DFT results

AlInSiGeO<sub>7</sub> (P1, triclinic) | MACE-MPA-0 (machine-learned potential) | formation energy from the elements -2.40 eV/atom
In<sub>3</sub>AlN<sub>2</sub>As<sub>2</sub> (R3m, rhombohedral) | r²SCAN+rVV10 (remark: doubtful: it includes the strain energy of another functional's geometry) | formation energy from the elements -0.14 eV/atom
HfVO4 (Pc) | DFT (r2SCAN) | formation energy from the elements -3.26 eV/atom
InBP<sub>2</sub> (P3m1, trigonal) | DFT (r2SCAN) | formation energy from the elements 0.08 eV/atom
Ag<sub>2</sub>AuIn<sub>3</sub>Sn<sub>2</sub> (Pm, monoclinic) | WC (remark: doubtful: it includes the strain energy of another functional's geometry) | formation energy from the elements -0.05 eV/atom
Sr2NbZrO6 (P4/mmm) | DFT (PBEsol) | formation energy from the elements -3.15 eV/atom
Cs<sub>4</sub>BiTaCl<sub>12</sub> (R-3m, rhombohedral) | DFT (PBE) | formation energy from the elements -1.65 eV/atom
AlBP<sub>2</sub> (P-3m1, trigonal) | DFT (r2SCAN) (remark: doubtful: it includes the strain energy of another functional's geometry) | formation energy from the elements 0.12 eV/atom